DFT results

Hf$_4$NiPt in No. 125; PBE; net magnetic moment μ 0.00 μB/atom
AsO$_2$Cl$_3$ in No. 2; r2SCAN+D4; net magnetic moment μ 0.00 μB/atom
ZrMoPd$_6$ in No. 141; r2SCAN (remark: the magnetic order is undecided); net magnetic moment μ 0.00 μB/atom
Ag$_2$HgCl$_4$ in No. 11; r2SCAN; net magnetic moment μ 0.00 μB/atom